Simulation summary

DFT (r2SCAN) gives an In atom (bonded to 6 O; to 7 O without the defect; 2.37 Å from the defect) at an O vacancy (charge +2; the missing O was bonded to 2 In and 2 Ga; nearest metals Ga at 2.3 Å, Ga at 2.3 Å, In at 2.4 Å, In at 2.4 Å and In at 3.6 Å) in amorphous In-Ga mixed oxide with a molar In-to-Ga ratio of 2:1 (remark: such values missed their lab check, which had only other elements; a learned potential made the glass) a quadrupole coupling C_Q of ¹¹⁵In of 207 MHz and a field-gradient asymmetry η of 0.64.

DFT (r2SCAN) gives an In atom (bonded to 5 O; 3.74 Å from the defect) at interstitial H (charge -1; as a hydroxyl; nearest metals Zn at 2.6 Å, In at 2.9 Å, In at 2.9 Å, Ga at 3.0 Å and In at 3.1 Å) in amorphous phase of In-Ga-Zn-O with 3:1:1 cation stoichiometry (remark: such values missed their lab check, which had only other elements; a learned potential made the glass; it may ionize in a larger cell; metals trap two of the electrons, and in HSE06 such forms are almost never as stable as charge +1; the sign means little, as η is near 1) a quadrupole coupling C_Q of ¹¹⁵In of -218 MHz and a field-gradient asymmetry η of 0.99.

HSE06 on r²SCAN geometries predicts that an In atom (bonded to 6 O; 3.26 Å from the defect) at interstitial H (charge +1; as a hydroxyl; nearest metals In at 2.6 Å, In at 2.6 Å, Zn at 2.7 Å, In at 2.8 Å and In at 3.3 Å) in amorphous phase of In-Ga-Zn-O with 10:1:1 cation stoichiometry (remark: such values missed their lab check, which had only other elements; a learned potential made the glass) has a quadrupole coupling C_Q of ¹¹⁵In of -227 MHz.

HSE06 on r²SCAN geometries gives an In atom (bonded to 6 O at 2.08 to 2.49 Å) in amorphous In-Ga oxide (In:Ga = 1:1) (defect-free, quenched sample 6) (remark: such values missed their lab check, which had only other elements; a learned potential made the glass) a quadrupole coupling C_Q of ¹¹⁵In of -227 MHz.

HSE06 on r²SCAN geometries gives an In atom (bonded to 6 O at 2.14 to 2.24 Å) in amorphous In2O3 (defect-free, quenched sample 7) (remark: such values missed their lab check, which had only other elements; a learned potential made the glass) a quadrupole coupling C_Q of ¹¹⁵In of 125 MHz.